1. monoclinic Cd2Ge2As3N [C2, #5]: r2SCAN shear modulus G 33 GPa, Young's modulus (Y) 86 GPa
2. InTe (100) (Fm-3m)/Al2O3 (100) (C2/m): r²SCAN+rVV10 with HSE06 band edges (remark: this method failed a lab check: a barrier's change between two metals on one substrate) n-type SBH 3.21 eV, p-type SBH 3.43 eV